DFT results

compound  system  theory  remark  result
a 6-atom Mn cluster on α-cristobalite SiO2(101) with 4.9 single silanols per nm²  lowest flat-lying form  r2SCAN+rVV10  may include a change of the surface itself; the flat form may be barely stable, or a saddle; the flat form isn't level  shortest Mn-Mn distance within the cluster 2.59 Å; shortest distance to a surface O atom 2.25 Å; net Bader charge on the cluster 0.61 e; net Hirshfeld spin moment on the cluster 0.2 μB; adhesion energy against the free cluster frozen in this shape (positive if bound) 1.38 eV
adsorbed manganese cluster of 5 atoms on clean TiN(100)  lowest-energy 2D structure, lying flat  r2SCAN+rVV10  -  shortest Mn-Mn distance within the cluster 2.68 Å; shortest distance to a surface N atom 2.00 Å; net Bader charge on the cluster 0.78 e; net Hirshfeld spin moment on the cluster 5.2 μB; adhesion energy against the free cluster frozen in this shape (positive if bound) 8.48 eV
Mn_2 supported on single-layer h-BN  lowest-energy 3D or upright configuration  r2SCAN+rVV10  -  shortest Mn-Mn distance within the cluster 2.23 Å; shortest distance to a surface B atom 2.27 Å; net Bader charge on the cluster 0.35 e; net Hirshfeld spin moment on the cluster 1.9 μB; adhesion energy against the free cluster frozen in this shape (positive if bound) 0.24 eV